- Ga5 N2 P1 Sb2 [R3m]: HSE06 calculated band-gap energy 0.00 eV
- NbTa2W3 [Amm2]: PBEsol calculated band-gap energy 0.00 eV